Computed values

Calculations on the reaction C (second layer) + Ge (top layer) → C (top layer) + Ge (second layer) (direct exchange between the top two layers; the two bonded atoms swap places directly, with no adatom or vacancy to help) on adsorbate-free Ge(001)-(2×1) (surface cell area 2.56 nm²) with rev-vdW-DF2//r2SCAN+rVV10 (remark: not checked against measurements) yield a reaction barrier of 1.77 eV and a reverse barrier of 1.74 eV.

With r2SCAN+rVV10, we obtain for the etch step (*O)3SiF + H(g) → (*O)2SiHF + *O• (H• breaking the Si-O back bond, from the Si side) on F-terminated α-cristobalite SiO2(101) (4.9 F nm⁻²) (1.63 nm² supercell) (remark: the saddle may be that of another motion) a theoretical thin-slab energy gap at the reaction saddle point, taking surface states into account of 1.72 eV.

With B2GP-PLYP-D3(BJ)//ωB97X-D3(BJ), we obtain for the gas-phase dissociative electron attachment e⁻ + Os(OH)2 → Os(OH)⁻ + OH (remark: not checked against measurements; a ground state's spin is unsure) a thermochemical reaction threshold ΔE(0 K) of 3.25 eV.

With r²SCAN, we obtain for an In atom (neighbours O at 2.02, 2.11, 2.16, 2.20 and 2.47 Å; nearest metal In at 3.12 Å; 2.2 Å from the defect) at an O vacancy (charge +2; the missing O was bonded to 4 In; nearest metals In at 2.2 Å, In at 2.5 Å, In at 2.9 Å, In at 3.0 Å and In at 3.6 Å) in amorphous In2O3 (remark: not checked against measurements; a learned potential made the glass; without the cell's charged background, about 0.2 eV higher per unit of positive charge; with the core hole its sign may differ) an In 1s BE shift (initial state only) vs. mean In BE of the defect-free film of 0.96 eV and an initial-state chemical shift of the In 1s XPS binding energy from the same atom's defect-free value of 0.69 eV.